Simulation summary

the bond-breaking step HCOOH* → CHOH* + oxygen adatom on molybdenum (110) with a preadsorbed CH₂CHCH₂ density of 2.7 nm⁻² (supercell area of 1.12 nm²) was studied in harmonic transition-state theory on r2SCAN+rVV10//rev-vdW-DF2 (remark: the same calculation in rev-vdW-DF2 missed its lab check on clean surfaces' barriers; any barrier to entering the layer is left out), where its log10 of the reactive sticking coefficient at 300 °C, neglecting site blocking by the layer equals 0.0. Within harmonic transition-state theory on optB88-vdW//rev-vdW-DF2, the bond-breaking step CH₃CH(CH₃)OH* → CH₃CH(CH₂)OH* + hydrogen adatom on ruthenium (0001) with a preadsorbed CH₂CHCH₂ density of 2.9 nm⁻² (supercell area of 1.02 nm²) (remark: the same calculation in rev-vdW-DF2 missed its lab check on clean surfaces' barriers; any barrier to entering the layer is left out; may be too fast, as any rise to the separated fragments isn't counted) is found to have a log10 of the reactive sticking coefficient at 300 °C, neglecting site blocking by the layer of -5.3. Within harmonic transition-state theory on RPBE//rev-vdW-DF2, the decomposition of CH₃CH(CH₃)OH* to CH₃CH(CH₂)OH* + H* over Rh(111) in the presence of coadsorbed cyclopentadienyl (Cp) at 1.9 nm⁻² (supercell area of 1.57 nm²) (remark: any barrier to entering the layer is left out; may be too fast, as any rise to the separated fragments isn't counted) is found to have a log10 of the reactive sticking coefficient at 300 °C, neglecting site blocking by the layer of -16.3.